We ran HSE06-D3(BJ)//r²SCAN+rVV10 on the reaction O-H* + Hf(NMe2)4 → O-Hf(NMe2)3* + HNMe2 (Hf(NMe2)4 = tetrakis(dimethylamido)hafnium) at a full inhibitor layer of aniline (bound by aniline + OH* → C6H6N* + H2O; 3.3 per nm²), less one molecule per cell, on (0001)-oriented hexagonal La₂O₃ with a hydroxyl-terminated surface carrying 10.0 OH sites per nm² (1.20 nm² periodic slab model) (remark: not checked against measurements; the slab has a lower form; the surface has many forms, and lower ones may exist) and found that its ETS − E(separated reactants) is 0.06 eV, its barrier height measured from the adsorbed state is 1.09 eV, its change in transition-state energy due to the inhibitor (inhibited − uninhibited, most favorable site on each) is 1.98 eV, its reaction energy before product desorption, relative to the separated reactants is -0.91 eV and its energy of the separated products relative to the separated reactants is -1.16 eV.
We ran r²SCAN+rVV10 on dicobalt hexacarbonyl tert-butylacetylene adsorbed on methylated amorphous SiO2 (a model of SiOCH), with 2.8 Si-CH3 and 1.4 OH per nm² (1.45 nm² cell) (remark: one patch of a glass that a learned potential made; the slab may have a lower form) and found that its adsorption-induced change in cell dipole moment, positive with the positive end outward is -0.12 e Å, its ΔZPE for adsorption is 0.02 eV and its ΔS_ads (harmonic, 250 °C, 1 bar) is -204 J/(mol K).
When the reaction F* + Hf(MeCp)2Me(OMe) → Me* + Hf(MeCp)2F(OMe) (Hf(MeCp)2Me(OMe) = methoxo(methyl)bis(methylcyclopentadienyl)hafnium) on amorphous HfO₂ surface with 6.7 F atoms per nm² (A = 1.19 nm², P = 10 Pa) is calculated with transition-state theory on r²SCAN+rVV10 (remark: this method missed its lab check on sticking probabilities; a lower path may exist; one patch of a glass that a learned potential made; the slab has a lower form; with estimated vibrations), the log₁₀ of the net reaction rate per surface site (s⁻¹) at 150 °C, side reactions ignored is -5.0, the log₁₀ of the net reaction rate per surface site (s⁻¹) at 250 °C, side reactions ignored is -1.3, the log₁₀ of the net reaction rate per surface site (s⁻¹) at 350 °C, side reactions ignored is -0.2 and the log₁₀ of the net reaction rate per surface site (s⁻¹) at 450 °C, side reactions ignored is -0.5.
We ran transition-state theory on optB88-vdW//r²SCAN+rVV10 on the reaction [C6H5N]H* + ZnEt2 → [C6H5N]ZnEt* + C2H6 (ZnEt2 = diethylzinc) at a full inhibitor layer of aniline (bound by aniline → C6H6N* + ½ H2; 4.5 per nm²), less one molecule per cell, on pristine (100) surface of TiN (A = 1.78 nm², P = 10 Pa) (remark: not checked against measurements; its electronic state is in doubt; with estimated vibrations) and found that its log₁₀ of the net reaction rate per surface site (s⁻¹) at 150 °C, side reactions ignored is -9.4, its log₁₀ of the net reaction rate per surface site (s⁻¹) at 250 °C, side reactions ignored is -7.5 and its log₁₀ of the net reaction rate per surface site (s⁻¹) at 350 °C, side reactions ignored is -6.2.
We ran optB88-vdW//r²SCAN+rVV10 on the reaction Hf(NMe2)4 → C8H23HfN4* + H* (by C-H scission; Hf(NMe2)4 = tetrakis(dimethylamido)hafnium) at a full inhibitor layer of octylphosphonic acid (bound by OctPO3H2 → PC8H18O3* + ½ H2; 5.4 per nm²), less one molecule per cell, on W(110) (clean surface) (1.48 nm² periodic slab model) (remark: not checked against measurements; from a constrained structure, not a true saddle; the inhibitors move aside, over an unknown barrier; the reference layer relaxed to a lower form) and found that its ETS − E(separated reactants) is 6.08 eV, its barrier height measured from the adsorbed state is 6.82 eV and its change in transition-state energy due to the inhibitor (inhibited − uninhibited, most favorable site on each) is 9.00 eV.
We ran transition-state theory on r²SCAN+rVV10 on the reaction MoCl5 → MoCl5* (between the inhibitors) at a full inhibitor layer of hexanethiol (bound by HexSH → C6H13S* + ½ H2; 5.9 per nm²), less one molecule per cell, on Mo(110) (clean surface) (A = 1.54 nm², P = 10 Pa) (remark: not checked against measurements; from a constrained structure, not a true saddle; the adsorbed precursor is ionized, so this holds only at about one per cell; the inhibitors move aside, over an unknown barrier; the reference layer relaxed to a lower form; the top may be a constrained point on the way into the layer; with estimated vibrations) and found that its Arrhenius Ea of the reaction from the adsorbed state at 400 °C is 0.65 eV, its base-10 logarithm of the Arrhenius A factor for reaction from the adsorbed precursor state in s⁻¹ at 400 °C is 12.2 and its log10 of the first-order rate constant for reaction of the adsorbed species, in s⁻¹, at 400 °C is 7.3.
We ran transition-state theory on optB88-vdW//r²SCAN+rVV10 on the reaction [C4H7O]* + HfCp2Me2 → Me* + [C4H7O]Hf(C5H5)2Me* (HfCp2Me2 = bis(cyclopentadienyl)dimethylhafnium) at a full inhibitor layer of butanal (bound by butanal → C4H7O* + ½ H2; 3.8 per nm²), less one molecule per cell, on Ru(0001) (clean surface) (A = 1.57 nm², P = 10 Pa) (remark: not checked against measurements; from a constrained structure, not a true saddle; the product can fall back, so it assumes a further step that takes 1 s; with estimated vibrations) and found that its log₁₀ of the net reaction rate per surface site (s⁻¹) at 150 °C, side reactions ignored is 4.1, its log₁₀ of the net reaction rate per surface site (s⁻¹) at 250 °C, side reactions ignored is 3.8 and its log₁₀ of the net reaction rate per surface site (s⁻¹) at 350 °C, side reactions ignored is 1.1.
When the reaction N-H* + Co(iPr-amd)2 → N-Co(iPr-amd)* + HiPr-amd (Co(iPr-amd)2 = bis(N,N'-diisopropylacetamidinato)cobalt) on amorphous Si3N4 with 4.3 NH2 and 4.3 NH per nm² (2.33 nm² cell) is calculated with r²SCAN+rVV10 (remark: its edge-sharing tetrahedra may be unusually reactive; one patch of a glass that a learned potential made; the slab has a lower form), the Co–N bond length of the newly formed bond in the product is 1.89 angstrom.
We ran optB88-vdW//r²SCAN+rVV10 on the reaction Hf(NMe2)4 → C8H23HfN4* + H* (by C-H scission; Hf(NMe2)4 = tetrakis(dimethylamido)hafnium) at a full inhibitor layer of 1,3-diisopropylimidazol-2-ylidene (bound by IiPr → IiPr*; 1.3 per nm²), less one molecule per cell, on Cu(111) (clean surface) (1.48 nm² periodic slab model) (remark: not checked against measurements; no path to this product was searched) and found that its reaction energy before product desorption, relative to the separated reactants is -0.78 eV.
When the reaction C4H10O3P* + H2O → BuPO3H2 + OH* at a full inhibitor layer of butylphosphonic acid (bound by BuPO3H2 + OH* → PC4H10O3* + H2O; 1.4 per nm²) on a-WO₃ with 4.1 OH/nm² (W native oxide model) (A = 1.46 nm², P = 10 Pa) is calculated with transition-state theory on optB88-vdW//r²SCAN+rVV10 (remark: r2SCAN+rVV10 missed its lab check on layers' densities and losses; an approximate top, which may be no true saddle; an unconfirmed saddle; one patch of a glass that a learned potential made; with estimated vibrations), the log₁₀ of the net reaction rate per surface site (s⁻¹) at 150 °C, side reactions ignored is -13.8, the log₁₀ of the net reaction rate per surface site (s⁻¹) at 250 °C, side reactions ignored is -10.5, the log₁₀ of the net reaction rate per surface site (s⁻¹) at 350 °C, side reactions ignored is -8.3 and the log₁₀ of the net reaction rate per surface site (s⁻¹) at 450 °C, side reactions ignored is -6.7.
When the reaction O-H* + Ru(cymene)(chd) → O-Ru(cymene)(chd·H)* (Ru(cymene)(chd) = (1,3-cyclohexadiene)(p-cymene)ruthenium) on amorphous Ta₂O₅ surface bearing 4.7 OH groups per nm² (A = 1.27 nm², P = 10 Pa) is calculated with transition-state theory on rev-vdW-DF2//r²SCAN+rVV10 (remark: this method missed its lab check on sticking probabilities; a lower path may exist; one patch of a glass that a learned potential made; the slab has a lower form), the Arrhenius Ea of the reaction from the adsorbed state at 250 °C is 0.80 eV, the log10 of the first-order rate constant for reaction of the adsorbed species, in s⁻¹, at 250 °C is 4.3 and the log10 of the forward turnover frequency in s⁻¹ at 250 °C, neglecting the reverse reaction is -0.3.
When the initial uptake of tris(acetylacetonato)ruthenium with no inhibitor on bare C54-TiSi2(001) versus amorphous Si3N4 with 4.3 NH2 and 4.3 NH per nm² (at 10 Pa precursor) is calculated with transition-state theory on r²SCAN+rVV10 (no better than guessing on published processes) (remark: this method missed its lab check on sticking probabilities; first steps on ideal surfaces, not a film's selectivity; one patch of a glass that a learned potential made; the slab has a lower form; this approach missed its lab check on selectivity; uptake on TiSi2(001) may be too high), the log₁₀ of the uptake selectivity ratio, TiSi₂(001) over Si₃N₄, at 150 °C is 14.2, the log₁₀ of the uptake selectivity ratio, TiSi₂(001) over Si₃N₄, at 250 °C is 13 and the log₁₀ of the uptake selectivity ratio, TiSi₂(001) over Si₃N₄, at 350 °C is 12.1.